Calculated properties

When BiSnSb₂ (space group No. 160) is calculated with r2SCAN+rVV10, the net moment is 0.00 μB/atom.